Simulation summary

formula	space group	system	method	result
HfNiSi2 (hafnium nickel silicide)	Pmn21	(100)-oriented surface, film 5.7 angstroms in thickness	DFT (PBEsol)	average nearest-neighbor distance ⟨d_NN⟩ 2.425 Å; vertical distance between the film's topmost and bottommost nuclei 4.138 Å; closest atom–atom distance 2.285 Å
HfSTe	P3m1	freestanding sheet, thickness of 4 layers	PBE+D3(BJ)	average nearest-neighbor distance ⟨d_NN⟩ 2.648 Å; distance between the outermost atomic planes 22.00 Å; average layer spacing d_avg 6.256 Å
WMo2 intermetallic	I4/mmm	(001)-oriented surface, film 18.8 angstroms in thickness	DFT (PBEsol)	average nearest-neighbor distance ⟨d_NN⟩ 2.676 Å; vertical distance between the film's topmost and bottommost nuclei 16.98 Å; closest atom–atom distance 2.623 Å
(10-11)-oriented GeSb2Te4 surface	R-3m	film 3.7 angstroms in thickness	DFT (PBEsol)	average nearest-neighbor distance ⟨d_NN⟩ 2.878 Å; vertical distance between the film's topmost and bottommost nuclei 3.965 Å; closest atom–atom distance 2.831 Å
(100)-oriented MgHg2S2Se surface	I-4m2	film 4.2 angstroms in thickness	DFT (PBEsol)	average nearest-neighbor distance ⟨d_NN⟩ 2.450 Å; vertical distance between the film's topmost and bottommost nuclei 3.013 Å; closest atom–atom distance 2.383 Å
(010)-oriented Pb3SSeTe surface	Imm2	film 9.5 angstroms in thickness	DFT (PBE)	average nearest-neighbor distance ⟨d_NN⟩ 2.953 Å; vertical distance between the film's topmost and bottommost nuclei 6.525 Å; closest atom–atom distance 2.843 Å
Zr2CN	R-3m	(11-20) surface, 6.5 Å film	DFT (PBEsol)	average nearest-neighbor distance ⟨d_NN⟩ 2.151 Å; vertical distance between the film's topmost and bottommost nuclei 4.797 Å; closest atom–atom distance 2.135 Å
AuCuSn2	P-3m1	(11-20) surface, 4.2 Å film	DFT (PBEsol)	average nearest-neighbor distance ⟨d_NN⟩ 2.601 Å; vertical distance between the film's topmost and bottommost nuclei 2.305 Å; closest atom–atom distance 2.596 Å